DFT results

The neutral Ir vacancy (V_Ir) (11-fold site) in HfIr6Si4 (P-6m2, #187) (supercell size: 33 atoms, reference: pure elements) was studied in r2SCAN, where its formation enthalpy equals 1.27 eV.
Within r2SCAN, LaY3Ag2 (P4/mmm, #123) is found to have an atomic volume of 27.8 Å3/atom.